DFT results

HSE06 predicts that Y(Bi) in BiSbTe3 (P2/m, No. 10) (chemically ordered alloy) has a d_NN(Y–Te) at q = 0 of 3.07 Å and an off-center distance of the Y dopant, charge state 0 of 0.15 Å.